Calculated properties

Crystal  Symmetry  Case  Theory  Electron affinity [eV]
Sc2Se3 (010) surface  P21/m  d_slab = 9.5 Å  r2SCAN+D3(BJ)-ATM  4.30